Al5PSb2As2 (Cm, monoclinic); DFT-PBEsol; Vickers hardness (empirical estimate) 5.358 GPa; longitudinal speed of sound in a polycrystal 5.488 km/s; transverse speed of sound in a polycrystal 3.074 km/s; elastic Debye temperature 349.6 K
SnSi5N8 (F-43m, cubic); DFT-PBEsol; Vickers hardness (empirical estimate) 27.79 GPa; longitudinal speed of sound in a polycrystal 10.36 km/s; transverse speed of sound in a polycrystal 6.160 km/s; elastic Debye temperature 973.4 K